First-principles data

amorphous In-Zn oxide (In:Zn = 2:1), In atom (bonded to 5 O at 2.04 to 2.17 Å) (the lower in coupling of 2 such), defect-free, quenched sample 6 by HSE06 on r²SCAN geometries (remark: such values missed their lab check, which had only other elements; a learned potential made the glass) -> quadrupole coupling C_Q of ¹¹⁵In -208 MHz
amorphous In2O3, In atom (bonded to 6 O; to 5 O without the defect; 3.44 Å from the defect) at an O vacancy holding two H (charge +2; as one H on metal and a hydroxyl; the missing O was bonded to 3 In; nearest metals In at 2.2 Å, In at 2.3 Å, In at 2.4 Å, In at 3.2 Å and In at 3.2 Å) by HSE06 on r²SCAN geometries (remark: such values missed their lab check, which had only other elements; a learned potential made the glass) -> quadrupole coupling C_Q of ¹¹⁵In -340 MHz